{"formula": "Mn2VGa3", "sg": "P4/mmm", "xc": "DFT (r2SCAN)", "density ρ [g/cm^3]": 7.408, "mean nearest-neighbour (NN) spacing [Å]": 2.686, "a [Å]": 2.695, "unit-cell edge length c [Å]": 11.42, "average nearest-neighbor distance at the 12-coordinate V site [Å]": 2.705}
{"formula": "Sc4CSeS2", "sg": "P-1", "xc": "hybrid DFT (HSE06)", "remark": "doubtful: it includes the strain energy of another functional's geometry", "energy difference ΔE with respect to the Cmmm ordered configuration [meV per atom]": 31.86}
{"formula": "Ga4SnSb2Se", "sg": "I-42m", "xc": "DFT (r2SCAN)", "calculated minimum direct band gap [eV]": 0.247}
{"formula": "SrV2MoO8", "sg": "C2/m", "xc": "DFT (r2SCAN)", "ΔHf [eV/atom]": -2.64}
{"formula": "LiO2Br", "sg": "P42/ncm", "case": "+1.2% biaxial strain in the (001) plane", "xc": "HSE06+D3", "calculated minimum direct band gap [eV]": 3.245}
{"formula": "LaNiNb2O7Cl", "sg": "P4/mmm", "xc": "DFT-PBEsol", "remark": "doubtful", "atomic volume [Å^3/atom]": 14.3}
{"formula": "PbAl2HfO6", "sg": "Amm2", "xc": "hybrid DFT (HSE06)", "calculated bandgap [eV]": 4.79}
{"formula": "Al6VCrMn8", "sg": "I4/mmm", "xc": "PET-OMat-S (machine-learned potential)", "C44 [GPa]": 104.5, "polycrystalline Poisson's ratio ν (Hill average)": 0.274, "vL (polycrystal) [km/s]": 6.345, "polycrystalline transverse sound velocity [km/s]": 3.542, "Debye temperature (elastic) [K]": 507.0}
{"formula": "LaB4C4", "sg": "P-6m2", "xc": "AM05", "mean density of states in a window of roughly ±0.2 eV centred on EF [states/eV per atom]": 0.397}
{"formula": "Sc2Ru3Co", "sg": "R-3m", "xc": "DFT-PBEsol", "bulk elastic modulus [GPa]": 197}
{"formula": "CsCd4Bi3", "sg": "P4/mmm", "xc": "MACE-MPA-0 (machine-learned potential)", "shear modulus (VRH average) [GPa]": 2.18, "VRH Young's modulus [GPa]": 6.21, "C11 [GPa]": 21.39, "C12 [GPa]": 8.80, "C13 [GPa]": 13.31, "C33 [GPa]": 15.37}
{"formula": "NiAgAs", "sg": "F-43m", "xc": "optB88-vdW", "mean density of states in a window of roughly ±0.2 eV centred on EF [states/eV per atom]": 0.690, "mean Fermi velocity ⟨vF⟩ [10⁵ m/s]": 5.238, "shear modulus (VRH average) [GPa]": 5.69, "VRH Young's modulus [GPa]": 16.76, "C11 [GPa]": 134.6, "C12 [GPa]": 88.66}
{"formula": "bromoform (CHBr3)", "sg": "P6_3", "case": "at a pressure of 3 GPa", "xc": "HSE06+D3", "calculated bandgap [eV]": 4.84}
{"formula": "Cd6SnSiNF", "sg": "F-43m", "xc": "r²SCAN+SOC", "ΔHf [eV/atom]": 0.14}
{"formula": "CsPbCoH6", "sg": "Cm", "xc": "hybrid DFT (HSE06)", "calculated minimum direct band gap [eV]": 3.171}
{"formula": "In4AlP2Sb3", "sg": "C2", "xc": "PET-OMAD-S (machine-learned potential)", "atomic volume [Å^3/atom]": 29.2}
{"formula": "TaHg3", "sg": "P-6m2", "xc": "DFT-PBEsol", "mean density of states in a window of roughly ±0.2 eV centred on EF [states/eV per atom]": 0.558, "mean Fermi velocity ⟨vF⟩ [10⁵ m/s]": 4.528, "shear modulus (VRH average) [GPa]": 31.90, "VRH Young's modulus [GPa]": 87.40, "C11 [GPa]": 156.0, "C12 [GPa]": 100.1}
{"formula": "Rb2NbI6", "sg": "Fm-3m", "xc": "rSCAN", "atomic volume [Å^3/atom]": 42.2}
{"formula": "ordered ScSe0.2S0.8", "sg": "Immm", "case": "-1% axial strain in the [100] direction", "xc": "hybrid DFT (HSE06)", "mean density of states in a window of roughly ±0.2 eV centred on EF [states/eV per atom]": 0.439, "E(ε) − E(0) [meV per atom]": 0.478, "σ_uniaxial (tensile > 0) [GPa]": -0.856}
{"formula": "PbSn2Se3", "sg": "Immm", "case": "(001)-plane biaxial strain: +0.75%", "xc": "DFT (r2SCAN)", "atomic volume [Å^3/atom]": 28.2}
{"formula": "Y4CuO7", "sg": "C2/m", "xc": "DFT-PBEsol", "bulk elastic modulus [GPa]": 142}
{"formula": "Ti2TaMn3", "sg": "P4/mmm", "xc": "MACE-MPA-0 (machine-learned potential)", "bulk elastic modulus [GPa]": 200}
{"formula": "BaCuGa2", "sg": "Cmcm", "xc": "HSE12s", "mean density of states in a window of roughly ±0.2 eV centred on EF [states/eV per atom]": 0.357}
{"formula": "ordered Hf0.25Ti0.75O2", "sg": "Immm", "case": "+0.8% axial strain in the [100] direction", "xc": "hybrid DFT (HSE06)", "calculated minimum direct band gap [eV]": 3.771, "hole conductivity effective mass (directional harmonic mean) [m_e]": 2.075, "E(ε) − E(0) [meV per atom]": 0.885, "σ_uniaxial (tensile > 0) [GPa]": 3.254}